Computed values

Crystal  Space group  Theory  Result
sodium lithium iridium chloride NaLiIrCl₆  P-31c, no. 163  r²SCAN  resistivity × MFP, worst axis 150 ×10⁻¹⁶ Ω m²; charge-current spin polarization P_j -100 %
CHfSZr  P-3m1, no. 164  r²SCAN  absolute value of the nuclear quadrupole coupling constant of zirconium 5.00 MHz; highest Zr NQR frequency 1.50 MHz; EFG tensor eigenvalue V_zz for S 2.88 ×10²¹ V/m²; quadrupole asymmetry parameter for sulfur 0.00; absolute value of the nuclear quadrupole coupling constant of sulfur 4.83 MHz; highest S NQR frequency 2.41 MHz
KTiF4  Pnma  r2SCAN+U shifted to the HSE06 gap  refractive index n_a at 589 nm 1.51; refractive index n_b at 589 nm 1.46; n_c(589 nm) 1.46
cesium phosphide CsP  P2₁2₁2₁, no. 19  r2SCAN+rVV10  nearest-neighbour spacing d(P–P) 2.24 angstrom; shortest Cs–P distance 3.42 angstrom